crystal; symmetry; theory; result
Al2 Ir2 Mn1 Ni2 Ti1; No. 115; r2SCAN; "Ti 3d partial density of states at the Fermi level per eV per Ti atom 0.56; Mn 3d partial density of states at the Fermi level per eV per Mn atom 0.28; Ni 3d partial density of states at the Fermi level per eV per Ni atom 0.43; Ir 5d partial density of states at the Fermi level per eV per Ir atom 0.27; Al 3p partial density of states at the Fermi level per eV per Al atom 0.26"
Zn4TeSe2S; I-42m; r²SCAN shifted to the HSE06 gap; "calculated E_onset − E_g 0.09 eV; direct absorption edge (α = 10 μm⁻¹) 3.73 eV; linear absorption coefficient (direct transitions, 589 nm) 0.00 per μm; ideal solar cell efficiency for a 0.5 μm thick absorber with direct absorption only 12.2 %"